1. amorphous InGaZnO4, O atom (bonded to 2 In, 1 Ga and 1 Zn; 3.35 Å from the defect) at an O vacancy (charge +2; the missing O was bonded to 1 In, 1 Ga and 1 Zn; nearest metals Ga at 2.3 Å, In at 2.5 Å, Zn at 2.7 Å, Ga at 2.7 Å and Ga at 3.2 Å): HSE06 on r2SCAN geometries (remark: such values missed their lab check; a learned potential made the glass) ¹⁷O quadrupolar coupling constant C_Q 2.24 MHz